| crystal | space group | case | theory | remark | substitution energy [eV] |
|---|---|---|---|---|---|
| In4Al3P3As4 | Cm, monoclinic | Si dopant on an Al site (Si_{Al}) (site 2 of 3), sublattice concentration 1/9 | DFT-LDA | doubtful: it includes the strain energy of another functional's geometry | 1.7 |
| Hg3Zn2Se5 | Cm | Cd substituting for Hg (site 2 of 3), 1 in 9 | MACE-MPA-0 (machine-learned potential) | - | -0.9 |
| C14 YbOs2 | - | Ta dopant on an Yb site (Ta_{Yb}), sublattice concentration 1/12 | rMS-RPBEl | doubtful: it includes the strain energy of another functional's geometry | 0.0 |
| Ca5VO6 | C2/m, monoclinic | N dopant on an O site (N_{O}) (site 1 of 2), sublattice concentration 1/24 | HSE06 hybrid DFT | not the ground state | 4.0 |
| SrRh2B2N | I4/mmm, tetragonal | K dopant on a Sr site (K_{Sr}), sublattice concentration 1/5 | AM05 | doubtful: it includes the strain energy of another functional's geometry | 2.8 |
| Ga5N2As2Sb | R3m, rhombohedral | Sn dopant on an As site (Sn_{As}) (site 1 of 2), sublattice concentration 1/8 | DFT (PBEsol) | - | 1.3 |
| Ni3V2O8 | Cmce | Bi substituting for Ni (site 1 of 2), 1 in 6 | rMS-RPBEl | doubtful: it includes the strain energy of another functional's geometry | 1.5 |
| HfTe5 | Cmcm, orthorhombic | Sc dopant on a Hf site (Sc_{Hf}), sublattice concentration 1/6 | HSE06 hybrid DFT | doubtful: it includes the strain energy of another functional's geometry | -0.2 |
| MgHfAs2 | R3m, rhombohedral | Se dopant on an As site (Se_{As}) (site 1 of 2), sublattice concentration 1/32 | r2SCAN meta-GGA | - | -0.8 |
| Ta2N | P-31m, trigonal | Na dopant on a Ta site (Na_{Ta}), sublattice concentration 1/18 | HSE06 hybrid DFT | - | 2.7 |
| Hg2GeSiP4 | I-4, tetragonal | C dopant on a P site (C_{P}), sublattice concentration 1/20 | PET-MAD-S 1.6 (machine-learned potential) | - | 2.2 |
| La2Pd2PAsO2 | P4mm, tetragonal | Sn dopant on an As site (Sn_{As}), sublattice concentration 1/4 | r2SCAN meta-GGA | - | 0.3 |
| MgCdZn4O6 | Pm, monoclinic | In dopant on a Mg site (In_{Mg}), sublattice concentration 1/4 | r2SCAN meta-GGA | - | 2.9 |
| Cd5ZnS2Se4 | Cm | As substituting for Se (site 3 of 4), 1 in 12 | BEEF-vdW | doubtful: it includes the strain energy of another functional's geometry | 2.1 |
| IrGe4 | P3121 | substitutional Bi on the Ir site, substitution level 1/6 | vdW-DF3-opt1 | doubtful: it includes the strain energy of another functional's geometry | 3.3 |
| HfFe4Al8 | I4/mmm, tetragonal | Pb dopant on an Al site (Pb_{Al}) (12-fold site), sublattice concentration 1/32 | r2SCAN meta-GGA | doubtful | 2.8 |
| La6GeTe5 | C2/m, monoclinic | Cl dopant on a Te site (Cl_{Te}) (site 3 of 3), sublattice concentration 1/15 | r2SCAN+SOC | doubtful: it includes the strain energy of another functional's geometry | 0.2 |
| Hf3Rh2In3 | P-62m, hexagonal | Fe dopant on a Rh site (Fe_{Rh}), sublattice concentration 1/6 | r2SCAN meta-GGA | doubtful | 1.9 |
| Ta2NbWS8 | P3m1 | P substituting for S (site 4 of 8), 1 in 32 | HSE06 hybrid DFT | doubtful: it includes the strain energy of another functional's geometry | 2.0 |
| Pd2Ge | I4/mmm, tetragonal | Zn dopant on a Ge site (Zn_{Ge}), sublattice concentration 1/8 | r2SCAN meta-GGA | - | 0.2 |
| AgGaTe2 | I-42d, tetragonal | Ge dopant on a Ga site (Ge_{Ga}), sublattice concentration 1/8 | PET-OMAD-S+D3(BJ) (machine-learned potential) | - | 1.2 |
| ZrSi2 | C2/c | In substituting for Zr, 1 in 10 | r2SCAN meta-GGA | - | 5.1 |
| Hg5S2Te3 | F222, orthorhombic | Bi dopant on a Te site (Bi_{Te}) (site 1 of 2), sublattice concentration 1/9 | r2SCAN meta-GGA | - | 1.3 |
| TaW2SnS8 | - | P dopant on a S site (P_{S}) (next to 3 W) in a sheet, sublattice concentration 1/32 | r2SCAN meta-GGA | - | 1.6 |
| RhBO3 | R-3c, rhombohedral | Ru dopant on a Rh site (Ru_{Rh}), sublattice concentration 1/8 | DFT (PBEsol) | - | 0.1 |
| VNi | Pnma | Co substituting for Ni (11-fold site), 1 in 16 | DFT (PBEsol) | - | -0.1 |
| MgMoN2 | P63/mmc | Sr substituting for Mg, 1 in 8 | r2SCAN+D3(BJ) | - | 2.7 |
| Li4SeO5 | C2/c, monoclinic | Nb dopant on a Se site (Nb_{Se}), sublattice concentration 1/4 | HSE06 hybrid DFT | doubtful: it includes the strain energy of another functional's geometry | -4.9 |
| Ca2La2Ru | P2/m, monoclinic | Ni dopant on a Ru site (Ni_{Ru}), sublattice concentration 1/6 | SevenNet-0 (machine-learned potential) | - | 0.3 |
| MgZn5S5Se | P3m1, trigonal | P dopant on a Se site (P_{Se}), sublattice concentration 1/4 | r2SCAN+D3(BJ)-ATM | - | 2.0 |
| WNi4 | C2/m, monoclinic | Au dopant on a Ni site (Au_{Ni}), sublattice concentration 1/24 | DFT (PBEsol) | - | 0.7 |
| K2Cu3Ge5O14 | P-1 | Pb substituting for Ge (site 3 of 3), 1 in 5 | r2SCAN+rVV10 | - | 3.5 |